DFT results

SnF4 (001), reaction SnCl* + 3 F* → Sn vacancy + SnF3Cl(g) at a top Sn atom (originally bonded to 6 F), 1.65 nm^2 surface supercell by rev-vdW-DF2//r²SCAN+rVV10 (remark: not checked against measurements) -> etch product desorption energy 3.19 eV
α-AlF3(01-12) (CN = 5 site), reaction Al(NH3)2* + 3 F* → Al vacancy + AlF3(NH3)2(g) at a top Al atom (originally bonded to 5 F), 1.92 nm^2 surface supercell by ωB97M-V//r²SCAN+rVV10 (remark: not checked against measurements; a state may be metastable) -> etch product desorption energy 4.81 eV
MgCl2 (10-14), reaction Mg(CO)* + 2 Cl* → Mg vacancy + MgCl2(CO)(g) at a top Mg atom (originally bonded to 5 Cl), 1.56 nm^2 surface supercell by rev-vdW-DF2//r²SCAN+rVV10 (remark: not checked against measurements) -> etch product desorption energy 3.03 eV
non-crystalline Al2O3 with 7.2 F atoms per square nanometre, reaction Al(NMe2)2* + F* → Al vacancy + AlF(NMe2)2(g) at a top Al atom (originally bonded to 2 O and 2 F), 1.11 nm^2 surface supercell by ωB97M-V//r²SCAN+rVV10 (remark: not checked against measurements; a state may be metastable; one patch of a glass that a learned potential made; the surface is metastable, as it has a lower form) -> etch product desorption energy 2.99 eV
CoCl2 (10-14), reaction Co(OCH3)2* → Co vacancy + Co(OCH3)2(g) at a top Co atom (originally bonded to 5 Cl), 1.49 nm^2 surface supercell by r²SCAN+rVV10 (remark: not checked against measurements) -> etch product desorption energy 3.47 eV
amorphous HfO2 with 6.7 F per nm², reaction Hf(PMe3)* + 4 F* → Hf vacancy + HfF4(PMe3)(g) at a top Hf atom (originally bonded to 5 F and 1 O), 1.19 nm² cell by HSE06-D3(BJ)//r²SCAN+rVV10 (remark: not checked against measurements; a state may be metastable; one patch of a glass that a learned potential made; the surface is metastable, as it has a lower form) -> etch product desorption energy 4.41 eV
fluorinated wurtzite ZnO(10-10) with 11.9 F/nm², reaction Zn(OCH3)2* → Zn vacancy + Zn(OCH3)2(g) at a top Zn atom (originally bonded to 4 F and 1 O), 1.34 nm^2 surface supercell by r²SCAN+rVV10 (remark: not checked against measurements; the surface is metastable, as it has a lower form) -> etch product desorption energy 3.51 eV
ScF3 (100) facet at its site of sixfold coordination, reaction Sc(acac)3* → Sc vacancy + Sc(acac)3(g) at a top Sc atom (originally bonded to 6 F), 1.62 nm^2 surface supercell by r²SCAN+rVV10 (remark: not checked against measurements; a state may be metastable; crowded by its periodic images; includes a rearrangement of the surface; the vacancy's form may be peculiar to r2SCAN+rVV10) -> etch product desorption energy 3.02 eV
(100) surface of β-ZrF4, reaction Zr(NH2)3* + F* → Zr vacancy + ZrF(NH2)3(g) at a top Zr atom (originally bonded to 6 F), 1.54 nm^2 surface supercell by RPBE//r²SCAN+rVV10 (remark: not checked against measurements; a state may be metastable) -> etch product desorption energy 1.35 eV
(100) HfF4 with one additional HfF4 unit, reaction HfI* + 3 F* → HfF3I(g) at the added Hf atom (originally bonded to 6 F), 1.52 nm^2 surface supercell by ωB97M-V//r²SCAN+rVV10 (remark: not checked against measurements) -> etch product desorption energy 2.11 eV
(111) surface of β-PbF2, reaction Pb(OCH3)* + F* → Pb vacancy + PbF(OCH3)(g) at a top Pb atom (originally bonded to 7 F), 1.35 nm^2 surface supercell by rev-vdW-DF2//r²SCAN+rVV10 (remark: not checked against measurements; the vacancy's form may be peculiar to r2SCAN+rVV10) -> etch product desorption energy 2.62 eV
LaF3(0001), reaction La(SCH3)* + 2 F* → La vacancy + LaF2(SCH3)(g) at a top La atom (originally bonded to 9 F), 1.33 nm² cell by HSE06-D3(BJ)//r²SCAN+rVV10 (remark: not checked against measurements) -> etch product desorption energy 6.32 eV
InF3 (01-12), reaction In(C2H5)2* + F* → In vacancy + InF(C2H5)2(g) at a top In atom (originally bonded to 6 F), 1.17 nm^2 surface supercell by r²SCAN+rVV10 (remark: not checked against measurements; a state may be metastable) -> etch product desorption energy 2.77 eV
m-ZrO2(-111) fluorinated to 18.0 F per nm², reaction ZrCl2* + 2 F* → Zr vacancy + ZrF2Cl2(g) at a top Zr atom (originally bonded to already come out onto the surface, 6.4 Å from its site, and has 6 F), reconstructed surface, 1.33 nm² cell by HSE06-D3(BJ)//r²SCAN+rVV10 (remark: not checked against measurements; the surface has many rebuilt forms, and lower ones may exist; the surface is metastable, as it has a lower form) -> etch product desorption energy 2.44 eV
(100)-oriented δ-ZnCl2 surface, reaction Zn(CO)2* + 2 Cl* → Zn vacancy + ZnCl2(CO)2(g) at a top Zn atom (originally bonded to 4 Cl), 1.82 nm^2 surface supercell by rev-vdW-DF2//r²SCAN+rVV10 (remark: not checked against measurements; a state may be metastable) -> etch product desorption energy 1.70 eV
CuCl2 (001), reaction Cu* + 2 Cl* → Cu vacancy + CuCl2(g) at a top Cu atom (originally bonded to 4 Cl), 1.67 nm^2 surface supercell by r²SCAN+rVV10 (remark: not checked against measurements; a lower magnetic state may exist) -> etch product desorption energy 3.57 eV
(100) HfF4 with one additional HfF4 unit, reaction HfCl2* + 2 F* → HfF2Cl2(g) at the added Hf atom (originally bonded to 6 F), 1.52 nm^2 surface supercell by rev-vdW-DF2//r²SCAN+rVV10 (remark: not checked against measurements) -> etch product desorption energy 1.15 eV
fluorinated beta-Ga2O3(010), 11.6 F/nm², reaction GaI2* + F* → Ga vacancy + GaFI2(g) at a top Ga atom (originally bonded to 3 F and 2 O), 1.37 nm^2 surface supercell by ωB97M-V//r²SCAN+rVV10 (remark: not checked against measurements; a state may be metastable; the surface is metastable, as it has a lower form) -> etch product desorption energy 4.03 eV
fluorinated rutile SnO2(110) (9.3 F/nm²), reaction Sn(hfac)* + 3 F* → Sn vacancy + SnF3(hfac)(g) at a top Sn atom (originally bonded to 5 O and 1 F), 1.29 nm^2 surface supercell by rev-vdW-DF2//r²SCAN+rVV10 (remark: not checked against measurements; sensitive to the slab's thickness) -> etch product desorption energy 4.19 eV
(110) ZnF2 with one additional ZnF2 unit, reaction ZnCl* + F* → ZnFCl(g) at the added Zn atom (originally bonded to 5 F), 1.65 nm^2 surface supercell by HSE06-D3(BJ)//r²SCAN+rVV10 (remark: not checked against measurements) -> etch product desorption energy 1.95 eV
adsorbate-free In2O3(111) (bixbyite), reaction InCl3(THF)2* + 3 H* (on O) → In vacancy holding 3 H + InCl3(THF)2(g) at a top In atom (originally bonded to 5 O), 1.78 nm^2 surface supercell by ωB97M-V//r²SCAN+rVV10 (remark: not checked against measurements; a state may be metastable) -> etch product desorption energy 2.75 eV
fluorinated bixbyite Y2O3(111), with 3.1 F per nm², reaction Y(CH3)2* + F* → Y vacancy + YF(CH3)2(g) at a top Y atom (originally bonded to 3 O and 3 F), 1.94 nm² cell by r²SCAN+rVV10 (remark: not checked against measurements; a state may be metastable) -> etch product desorption energy 8.09 eV
NiCl2(10-14) with one added NiCl2 unit, reaction Ni(CH3)* + Cl* → NiCl(CH3)(g) at the added Ni atom (originally bonded to 4 Cl), 1.44 nm² cell by r²SCAN+rVV10 (remark: not checked against measurements; another spin state is close in energy) -> etch product desorption energy 1.58 eV
amorphous AlOF, reaction Al(acac)* + 2 F* → Al vacancy + AlF2(acac)(g) at a top Al atom (originally bonded to 4 F and 2 O), in a rebuilt form of the surface, 1.39 nm² cell by ωB97M-V//r²SCAN+rVV10 (remark: not checked against measurements; one site of one small amorphous model) -> etch product desorption energy 5.28 eV